{"compound": "NiPtCd₂Al₈", "space_group": "P2/m, no. 10", "method": "PBEsol", "ΔHf [eV atom⁻¹]": -0.2}
{"compound": "BaCa₅", "space_group": "C2/m, no. 12", "method": "SevenNet-l3i5 (machine-learned potential)", "ΔHf [eV atom⁻¹]": 0.0}
{"compound": "AuInSe2", "space_group": "R3m", "system": "sheet, 1 layer", "method": "MACE-MPA-0 (machine-learned potential)", "remark": "doubtful: it includes the strain energy of another functional's geometry", "ΔHf [eV atom⁻¹]": -0.3}
{"compound": "HfSn₂TeSe₅", "system": "two-dimensional structure", "method": "PET-MAD-S 1.6 (machine-learned potential)", "ΔHf [eV atom⁻¹]": -0.7}
{"compound": "Ti₃ZrS₈", "space_group": "P2/m, no. 10", "method": "PBE+rVV10L", "remark": "doubtful: it includes the strain energy of another functional's geometry", "ΔHf [eV atom⁻¹]": -1.4}
{"compound": "Sn₃Si₄Ge₇", "space_group": "Cm, no. 8", "method": "MACE-MPA-0 (machine-learned potential)", "ΔHf [eV atom⁻¹]": 0.1}
{"compound": "tungsten sulfoselenide", "space_group": "C2/m, no. 12", "method": "r²SCAN+rVV10+SOC", "remark": "doubtful: it includes the strain energy of another functional's geometry", "ΔHf [eV atom⁻¹]": -0.8}
{"compound": "Hg₄ZnSe₅", "space_group": "R3m, no. 160", "method": "PBE", "remark": "doubtful: it includes the strain energy of another functional's geometry", "ΔHf [eV atom⁻¹]": -0.3}
{"compound": "β-gallium oxide", "method": "MACE-MPA-0+D3(BJ) (machine-learned potential)", "ΔHf [eV atom⁻¹]": -2.1, "measured": "formation enthalpy -1089.1 kJ/mol (β, monoclinic)"}
{"compound": "gallium selenide", "space_group": "P6̄m2, no. 187", "system": "two-dimensional structure, 1L nanosheet", "method": "PET-OMAD-S+D3(BJ) (machine-learned potential)", "ΔHf [eV atom⁻¹]": -0.4}
{"compound": "NaLi₃ScNbN₄", "space_group": "Pm, no. 6", "method": "PBEsol", "ΔHf [eV atom⁻¹]": -1.0}
{"compound": "Ti₃ZrCrN₅", "space_group": "Cm, no. 8", "method": "PET-OMat-S (machine-learned potential)", "ΔHf [eV atom⁻¹]": -1.5}
{"compound": "Au₃CuSn₄", "space_group": "C2/m, no. 12", "method": "PBE", "ΔHf [eV atom⁻¹]": -0.2}
{"compound": "Cs₃KPd₂Cl₈", "space_group": "Fmmm, no. 69", "method": "r²SCAN", "remark": "doubtful: it includes the strain energy of another functional's geometry", "ΔHf [eV atom⁻¹]": -1.6}
{"compound": "B₆N₃AsP₂", "space_group": "P31m, no. 157", "method": "LDA", "ΔHf [eV atom⁻¹]": -0.3}
{"compound": "Mo3CoB3", "space_group": "Cmcm", "method": "PBEsol", "ΔHf [eV atom⁻¹]": -0.6}
{"compound": "zinc-blende mercury telluride", "method": "PBE", "remark": "doubtful: it includes the strain energy of another functional's geometry", "ΔHf [eV atom⁻¹]": -0.1, "measured": "formation enthalpy -33.89 kJ/mol"}
{"compound": "NaLiNb₂O₆", "space_group": "R3, no. 146", "method": "MACE-MPA-0 (machine-learned potential)", "ΔHf [eV atom⁻¹]": -2.6}
{"compound": "tin dioxide", "space_group": "P3₁21, no. 152", "method": "PBE", "ΔHf [eV atom⁻¹]": -1.3, "measured": "SnO2 (rutile, P42/mnm): formation enthalpy -138.8 kcal/mol, or -2.006 eV/atom"}
{"compound": "Al3BSb4", "space_group": "P-43m", "method": "MACE-MPA-0 (machine-learned potential)", "ΔHf [eV atom⁻¹]": 0.1}
{"compound": "PbSnTe2", "space_group": "R-3m", "method": "PBE", "remark": "doubtful: it includes the strain energy of another functional's geometry", "ΔHf [eV atom⁻¹]": -0.3}
{"compound": "Al₅P₃Sb₂", "space_group": "Cm, no. 8", "method": "r²SCAN", "ΔHf [eV atom⁻¹]": -0.5}
{"compound": "ScZnAlO₄", "space_group": "R3m, no. 160", "method": "PBE", "remark": "doubtful: it includes the strain energy of another functional's geometry", "ΔHf [eV atom⁻¹]": -2.7}
{"compound": "Pd₆SiGe₂", "space_group": "P3, no. 143", "method": "SCAN", "remark": "doubtful: it includes the strain energy of another functional's geometry", "ΔHf [eV atom⁻¹]": -0.6}